Simulation summary

strontium bismuth nitride Sr9Bi3N2 [P-3m1] by r2SCAN+rVV10 -> computed E_g 0.00 eV
titanium osmium palladium antimonide Ti2OsPdSb2 [I-42d] by hybrid DFT (HSE06) -> computed E_g 1.15 eV
C14H14B2N2O12Pt [P-1] by hybrid DFT (HSE06) -> computed E_g 3.08 eV
lithium thorium tin bromide Li2ThSnBr8 [P-1] by hybrid DFT (HSE06) -> computed E_g 3.73 eV
C28H28CoN2O12 [P-1] by hybrid DFT (HSE06) -> computed E_g 3.25 eV
Li4PoO5 [P-1] by hybrid DFT (HSE06) -> computed E_g 3.00 eV
manganese tungsten oxide MnWO4 [C2/c] by r2SCAN+U+rVV10 -> computed E_g 2.55 eV
Al(OH)2Cl·2H2O [C2/c] by r2SCAN+rVV10 -> computed E_g 5.79 eV
silver manganese iodide Ag2MnI4 [P-42m] by hybrid DFT (HSE06) -> computed E_g 3.36 eV
barium aluminum arsenide Ba3Al2As4 [C2/c] by r2SCAN+rVV10 -> computed E_g 1.30 eV
K2Na3TlO4 [Pnnm] by hybrid DFT (HSE06) -> computed E_g 2.75 eV
rubidium palladium oxide Rb3Pd2O4 [Cmcm] by DFT (r2SCAN) -> computed E_g 0.00 eV